First-principles data

Crystal & Symmetry & Case & Method & Remark & Result \\
\hline
pyrite-type palladium dinitride & Pa$\bar{3}$, no. 205 & rhodium incorporated on the palladium sublattice, on 1 of 8 sublattice sites & SCAN & doubtful: it includes the strain energy of another functional's geometry & energy of substitution -0.74 eV \\
Ba$_2$Rh(10$\bar{1}$0) slab & P$\bar{3}$m1, no. 164 & 15.4 Å thick film & DFT-LDA & - & work function Φ 1.19 eV \\
C$_2$Sc$_3$ & P$\bar{3}$m1, no. 164 & nitrogen incorporated on the carbon sublattice, on 1 of 14 sublattice sites & DFT (r2SCAN) & - & density of states N(E) averaged over approximately E$_F$ ± 0.4 eV 0.362 states/eV per atom \\
ScRh2Sn & P4/mmm & - & DFT (r2SCAN) & - & density of states N(E) averaged over approximately E$_F$ ± 0.4 eV 0.548 states/eV per atom; Hill-averaged shear modulus G$_H$ 61.14 GPa; Young's modulus E in the Hill approximation 163.5 GPa; elastic tensor component C$_{11}$ 229.8 GPa; elastic tensor component C$_{12}$ 136.5 GPa; elastic tensor component C$_{13}$ 138.8 GPa \\
Bi$_2$PbS$_4$ & R$\bar{3}$m, no. 166 & two-dimensional structure, 2L & rVV10 & - & ionisation energy 6.20 eV \\
La$_3$PSe$_2$ & P$\bar{3}$m1, no. 164 & neutral nitrogen interstitial, 24-atom simulation cell & revTPSS & - & density of states N(E) averaged over approximately E$_F$ ± 0.4 eV 0.326 states/eV per atom \\
ordered CdSn$_{0.5}$Si$_{0.5}$As$_2$(100) slab & I$\bar{4}$, no. 82 & 9.0 Å thick film & hybrid DFT (HSE06) & - & calculated minimum direct band gap 1.126 eV \\
IrRhZnSi & F-43m & (110) surface, 10.4 Å film & r2SCAN+D3(BJ)+SOC & - & density of states N(E) averaged over approximately E$_F$ ± 0.2 eV 0.365 states/eV per atom \\
Ag5Te2Se & C2/c & (010) surface, 13.4 Å film & DFT (r2SCAN) & - & surface energy σ 0.23 J m⁻² \\
Ba$_2$O$_6$SnTi & Fm$\bar{3}$m, no. 225 & nitrogen incorporated on the oxygen sublattice, on 1 of 24 sublattice sites & DFT (r2SCAN) & - & a-axis length 8.139 angstrom; average distance from the impurity site to the 2 nearest atoms 2.047 angstrom; change in average atomic volume 0.561 % \\
AgHfMgZr(110) slab & P4mm, no. 99 & 4.5 Å thick film & DFT (r2SCAN) & - & nearest-neighbor distance averaged over all atoms 2.834 angstrom; distance between the top and bottom atomic planes of the slab 2.201 angstrom; min. internuclear distance 2.781 angstrom \\
CsHO$_7$S$_2$(001) slab & P$\bar{1}$, no. 2 & 8.6 Å thick film & SevenNet-0+D3(BJ) (machine-learned potential) & - & surface energy σ 0.21 J m⁻² \\
MoAl & Fd-3m & (110) surface, 8.7 Å film & DFT-LDA & - & calculated energy band gap 0.00 eV \\
Ge$_2$MnNiSr & I$\bar{4}$m2, no. 119 & - & PET-OMat-S (machine-learned potential) & - & V/N 17.9 Å³ per atom \\
H-phase AlCTi$_2$ & - & cobalt incorporated on the titanium sublattice, on 1 of 16 sublattice sites & r2SCAN+rVV10 & - & energy of substitution 2.74 eV \\
AlAu$_3$Pd$_4$ & I4/mmm, no. 139 & neutral gold vacancy (next to 4 Al and 8 Pd), 32-atom simulation cell & HISS & - & density of states N(E) averaged over approximately E$_F$ ± 0.4 eV 0.199 states/eV per atom \\
Fe$_3$NiTi$_4$ & Pmmm, no. 47 & zirconium incorporated on the titanium sublattice (next to 8 Fe), on 1 of 16 sublattice sites & hybrid DFT (HSE06) & - & energy of substitution 0.79 eV \\
η-AuSn$_4$(100) slab & Ccce, no. 68 & 13.1 Å thick film & DFT (r2SCAN) & - & nearest-neighbor distance averaged over all atoms 2.799 angstrom; distance between the top and bottom atomic planes of the slab 12.12 angstrom; min. internuclear distance 2.754 angstrom \\
Rh4PtGa5 & P4/mmm & - & HISS & - & calculated energy band gap 0.00 eV \\
Al$_5$PdY & P4/mmm, no. 123 & zinc incorporated on the palladium sublattice, on 1 of 4 sublattice sites & DFT (r2SCAN) & - & energy of substitution 2.69 eV \\
ordered Cd$_{0.5}$Zn$_{0.5}$S$_{0.625}$Te$_{0.375}$ & P3m1, no. 156 & neutral zinc vacancy (next to 4 Te), 48-atom simulation cell & DFT (PBEsol) & doubtful: the moment doesn't fit the electron count, so bands are partly filled on this k-mesh & total spin moment per cell 0.532 μ_B; maximum site-projected spin moment 0.045 μ_B \\
Ir3PtGe4 & Pm & neutral Ge interstitial, 32-atom cell, from the pure elements & MS-PBEl & doubtful: it includes the strain energy of another functional's geometry & E$_{form}$ 2.68 eV \\
ordered Cs$_2$N$_3$Br$_{0.5}$Cl$_{0.5}$ & Cmmm, no. 65 & - & DFT (PBEsol) & - & mixing enthalpy with respect to P4/mbm Cs$_2$N$_3$Br and P4/mbm Cs$_2$N$_3$Cl 1.496 meV per atom \\
Co$_4$Mn$_2$TaV & P4/mmm, no. 123 & - & DFT (r2SCAN) & - & net magnetic moment μ 1.50 μB/atom \\